Computed values

With optB88-vdW//r2SCAN+rVV10, we obtain for the reaction O-[C3H9Si]* + Hf(NMe2)4 → O-Hf(NMe2)3* + [C3H9Si]NMe2 (Hf(NMe2)4 = tetrakis(dimethylamido)hafnium) at a full inhibitor layer of (dimethylamino)trimethylsilane (bound by SiMe3(NMe2) + H* → SiC3H9* + C2H7N; 2.3 per nm²) on hydroxylated rutile SnO2(110) (4.7 terminal and 4.7 bridging OH per nm²) (1.29 nm² of surface per supercell) (remark: not checked against measurements; a higher saddle may lie on the way; an unconfirmed saddle; may be too low, as electrons probably enter the slab's coarsely sampled conduction band; other bonds change too; sensitive to the slab's thickness; the true top may be higher) an ETS − E(separated reactants) of 0.76 eV and an activation barrier from the adsorbed state of 1.60 eV.
With r2SCAN+rVV10, we obtain for the reaction O-H* + Ru(EtCp)(NC4H4) → O-Ru(EtCp)* + pyrrole (Ru(EtCp)(NC4H4) = (ethylcyclopentadienyl)(pyrrolyl)ruthenium) at a full inhibitor layer of (dimethylamino)trimethylsilane (bound by SiMe3(NMe2) + H* → SiC3H9* + C2H7N; 2.8 per nm²) on amorphous SiO2 with 4.1 OH per nm² (1.45 nm² cell) (remark: one patch of a glass that a learned potential made; the slab has a lower form) a q_Bader of the reacting Ru atom at the transition state of 0.70 e and a q_Bader of the reacting N atom at the transition state of -1.23 e.